Compound	Symmetry	System	Method	Remark	Result
4H-silicon carbide	-	C on the Si site adjacent to a substitutional F impurity at the C site, on the hexagonal site of Si and the quasi-cubic site of C, net spin 1 μB at charge +2 and 0 μB at charge +1	HSE06	may be a broken-symmetry spin state; such values missed their lab check	relaxation energy (charge +2, from the geometry of charge +1) 0.51 eV; relaxation energy (charge +1, from the geometry of charge +2) 0.37 eV
diamond cubic silicon	Fd-3m	substitutional Te adjacent to substitutional Te, net spin 0 μB at charge +2 and 1 μB at charge +1	r2SCAN	it has rearranged away from the named sites; depends on the cell's size; such values missed their lab check	relaxation energy (charge +2, from the geometry of charge +1) 0.03 eV; Huang Rhys factor (charge +2, from the geometry of charge +1) 2.0; effective phonon energy (charge +2, along the +2/+1 configuration coordinate) 15 meV; relaxation energy (charge +1, from the geometry of charge +2) 0.03 eV; Huang Rhys factor (charge +1, from the geometry of charge +2) 1.9; effective phonon energy (charge +1, along the +2/+1 configuration coordinate) 14 meV